Computed values

Formula, Space group, Method, Remark, Bulk elastic modulus [GPa]
InY₄Se₃, I4/mmm, hybrid DFT (HSE06), -, 70
Pt₂Mo₅Nb, P4̄m2, SevenNet-0 (machine-learned potential), -, 244
Zr₃Mg, Fmmm, SevenNet-0 (machine-learned potential), -, 93
Cr₃VZr₂Nb₆, Cmmm, DFT (r2SCAN), -, 159
BaPb2S3, P-3m1, DFT-PBEsol, -, 55
WTaSiC₃, Cm, DFT-PBEsol, -, 232
CaMgC3, Pmn21, DFT (LDA), -, 79
Zr5Ti2N7, R-3m, SevenNet-0 (machine-learned potential), -, 260
CuTaTi, P4/nmm, MACE-MPA-0 (machine-learned potential), -, 161
Cu₅Pt₆Sb, Immm, PET-OMat-S (machine-learned potential), -, 182
Al₆Co₆VNb₄TaLi₆, P1, SG4, -, 137
AlSI, Pmn21, rVV10, -, 21
NaLi2Au3C6, R32, PET-OMAD-S (machine-learned potential), -, 37
Cu₄Ni₂Pt, R3m, EAM (force field), -, 140
BiSnAu, P3m1, PET-OMat-S (machine-learned potential), -, 42
Ba2NH, P-3m1, DFT (r2SCAN), -, 34
Ta3Nb8, C2/m, PET-OMat-S (machine-learned potential), -, 172
PtLa₂N₂, Fmmm, DFT (r2SCAN), -, 128
ordered Mg₀.₅Cd₀.₂₅Zn₀.₂₅Se, P3m1, PET-OMAD-S (machine-learned potential), -, 50
Ta₃CaBa₄O₁₂, Im3̄m, HSE12s, -, 162
Rh5Pt2, I4/mmm, DFT-PBEsol, -, 294
ScLuCl₄Br₂, C2, rev-vdW-DF2, -, 16
TaWC, P-3m1, PET-OMat-S (machine-learned potential), -, 266
GaBP2, P3m1, DFT-PBEsol, -, 110
In₃AsS₃, Cm, PET-OMat-S (machine-learned potential), -, 26
MoW₂TaN₄, P6̄m2, DFT-PBEsol, -, 391
RhInBi, F-43m, DFT-PBEsol, -, 101
Ir₂Y₅O₁₂, C2/m, DFT (r2SCAN), doubtful, 164
MoVSi₂Ge₂, Aem2, PET-OMat-S (machine-learned potential), -, 162
CoLuH₃, Cmcm, MACE-MPA-0 (machine-learned potential), -, 119
ordered Cd₀.₂Hg₀.₂Zn₀.₆Te, R3m, DFT-PBEsol, -, 46
Pb₂GeTe₂Se, C2/c, PET-OMAD-S (machine-learned potential), -, 45